optB88-vdW//r²SCAN+rVV10 predicts that (cyclopentadienyl)indium adsorbed on amorphous HfO₂ with 6.7×10¹⁴ OH/cm² (1.19 nm² supercell) (remark: not checked against measurements; one patch of a glass that a learned potential made) has a molecular adsorption energy (negative if bound) of -0.94 eV.
transition-state theory on rev-vdW-DF2//r²SCAN+rVV10 gives the reaction Cl* + MoOCl4 → MoOCl5* (bound by one of its O in the place of that Cl) on SiO₂(101) (α-cristobalite, 4.9 surface Cl/nm²) (1.63 nm² supercell, gas pressure 10 Pa) (remark: this method missed its lab check on sticking probabilities; the product can fall back, so it assumes a further step that takes 1 s; with estimated vibrations) a log10 of the net rate per site in s⁻¹, ignoring competing reactions (150 °C) of -13.4, a log10 of the net rate per site in s⁻¹, ignoring competing reactions (250 °C) of -13.1, a log10 of the net rate per site in s⁻¹, ignoring competing reactions (350 °C) of -13.1 and a log10 of the net rate per site in s⁻¹, ignoring competing reactions (450 °C) of -13.2.
transition-state theory on r²SCAN+rVV10 gives the reaction [C5H7O2]* + WF6 → F* + [C5H7O2]WF5* at a full inhibitor layer of acetylacetone (enol) (bound by Hacac → C5H7O2* + ½ H2; 2.7 per nm²) on bare W(110) surface (1.48 nm² supercell, gas pressure 10 Pa) (remark: not checked against measurements; the adsorbed precursor is ionized, so this holds only at about one per cell; the product can fall back, so it assumes a further step that takes 1 s; with estimated vibrations) a log10 of the net rate per site in s⁻¹, ignoring competing reactions (250 °C) of -11.9, a log10 of the net rate per site in s⁻¹, ignoring competing reactions (400 °C) of -12.1 and a log10 of the net rate per site in s⁻¹, ignoring competing reactions (550 °C) of -12.2.
transition-state theory on rev-vdW-DF2//r²SCAN+rVV10 gives the reaction Ru(PhEt)(Et-chd·H)* + H2 → Ru(Et-chd·H)(H2)* + PhEt (with further changes of bonds) on β-Si3N4(0001) with 6.0 OH and 6.0 NH per nm², carrying the product of O-H* + Ru(PhEt)(Et-chd) → O-Ru(PhEt)(Et-chd·H)* (1.50 nm² supercell, gas pressure 10 Pa) (remark: not checked against measurements; a lower path may exist; from a constrained structure, not a true saddle; other bonds change too; the ligand could probably leave far faster unaided; the slab has a lower form; with estimated vibrations) a log10 of the net rate per site in s⁻¹, ignoring competing reactions (150 °C) of -10.5, a log10 of the net rate per site in s⁻¹, ignoring competing reactions (250 °C) of -7.9, a log10 of the net rate per site in s⁻¹, ignoring competing reactions (350 °C) of -6.2 and a log10 of the net rate per site in s⁻¹, ignoring competing reactions (450 °C) of -4.9.
transition-state theory on r²SCAN+rVV10 gives Mo(CO)6 adsorbed on a full inhibitor layer of (dimethylamino)dimethyl(octyl)silane (bound by SiMe2(nOct)(NMe2) → SiC12H28N* + ½ H2; 1.1 per nm²) on clean TiN(100) (1.78 nm² supercell) (remark: not checked against measurements; with estimated vibrations) a Arrhenius activation energy of molecular desorption (250 °C) of 1.20 eV, a log10 of the prefactor of molecular desorption in s⁻¹ (250 °C) of 18.9, a log10 of the rate constant of molecular desorption in s⁻¹ (150 °C) of 4.6, a log10 of the rate constant of molecular desorption in s⁻¹ (250 °C) of 7.3 and a log10 of the rate constant of molecular desorption in s⁻¹ (350 °C) of 9.2.
r²SCAN+rVV10 predicts that H2O adsorbed on a full inhibitor layer of acetylacetone (enol) (bound by Hacac → C5H7O2* + ½ H2; 2.4 per nm²) on bare Pt(111) surface (1.67 nm² supercell) has a change in the cell's dipole moment on adsorption (positive if its positive end points outward) of -0.08 e Å, a change in work function on adsorption of 0.08 eV, a zero-point correction to the adsorption energy of 0.07 eV and a harmonic entropy of adsorption (250 °C, 1 bar) of -133 J/(mol K).
transition-state theory on r²SCAN+rVV10 predicts that the reaction C8H11O3Si* + H2 → C8H12O3Si + H* at a full inhibitor layer of trimethoxy(phenyl)silane (bound by SiPh(OMe)3 + H* → SiC8H11O2* + CH4O; 1.8 per nm²) on amorphous Al₂O₃ with 7.2×10¹⁴ OH/cm² (1.11 nm² supercell, gas pressure 10 Pa) (remark: this method missed its lab check on layers' densities and losses; one patch of a glass that a learned potential made; other bonds change too; the slab has a lower form; with estimated vibrations) has a Arrhenius activation energy of desorption of the gaseous product (250 °C) of 1.66 eV, a log10 of the prefactor of desorption of the gaseous product in s⁻¹ (250 °C) of 21.2 and a log10 of the rate constant of desorption of the gaseous product in s⁻¹ (250 °C) of 5.2.
transition-state theory on optB88-vdW//r²SCAN+rVV10 gives HfCl4 adsorbed on a full inhibitor layer of 1,2-ethanedithiol (bound by ethanedithiol → C2H5S2* + ½ H2; 3.2 per nm²), less one molecule per cell, on bare Ru(0001) surface (1.57 nm² supercell) (remark: not checked against measurements; with estimated vibrations) a Arrhenius activation energy of molecular desorption (250 °C) of 2.49 eV, a log10 of the rate constant of molecular desorption in s⁻¹ (150 °C) of -12.1, a log10 of the rate constant of molecular desorption in s⁻¹ (250 °C) of -6.4 and a log10 of the rate constant of molecular desorption in s⁻¹ (350 °C) of -2.5.
transition-state theory on optB88-vdW//r²SCAN+rVV10 gives HfI4 adsorbed on a full inhibitor layer of butylphosphonic acid (bound by BuPO3H2 → PC4H10O3* + ½ H2; 5.4 per nm²) on bare Cu(111) surface (1.48 nm² supercell, gas pressure 10 Pa) (remark: not checked against measurements; with estimated vibrations) a log10 of the equilibrium fractional coverage by the intact molecule, ignoring reactions (250 °C) of -10.0.